First-principles data

- ordered Sn₀.₂₅Ge₀.₇₅(010) surface [No. 44], 6.8 Å film, hydrogen-capped: HISS (remark: doubtful: this k-mesh is coarse for a metal) CBM depth below vacuum 4.02 eV
- C1 N2 V1 W2(112̄0) surface [No. 187], 8.5 Å film: r²SCAN density of states within about 0.2 eV of the Fermi energy 0.430 states/eV per atom
- SrIr2P2 [P32]: r²SCAN unit-cell parameter a 6.730 Å, cell parameter along the c axis 7.109 Å
- Ag5 Sn1(100) surface [No. 12], 9.5 Å film: mBEEF (remark: doubtful: it includes the strain energy of another functional's geometry) surface energy σ 0.59 J/m^2